- Po (space group R-3m), (10-10) surface, 12.4 Å film: r²SCAN density of states within about 0.2 eV of the Fermi level 0.247 states/eV per atom
- Ni4Fe4CoPd5 (space group #6): HSE (remark: doubtful: it includes the strain energy of another functional's geometry) energy of mixing from Ni2Fe2Co3 and Ni2Fe2Pd3 in the R3m structure 2.983 meV/atom